Crystal, System, Functional, Remark, Desorption energy of the etch product [eV]
"ZrO₂(-111) (monoclinic, fluorinated surface, 18.0 F/nm²)", "reaction Zr(CF3COO)* + 3 F* → Zr vacancy + ZrF3(CF3COO)(g) at a top Zr atom (originally bonded to 6 F; already out on the surface, 6.4 Å from its lattice site), on a reconstructed surface, cell area 1.33 nm²", ωB97M-V//r²SCAN+rVV10, "not checked against measurements; a state may be metastable; the surface has many rebuilt forms, and lower ones may exist; the surface is metastable, as it has a lower form", 3.21
HfF₄(-111) facet, "reaction Hf(acac)3* + F* → Hf vacancy + HfF(acac)3(g) at a top Hf atom (originally bonded to 6 F), lateral cell area of 1.78 nm²", ωB97M-V//r²SCAN+rVV10, not checked against measurements; a state may be metastable, 3.53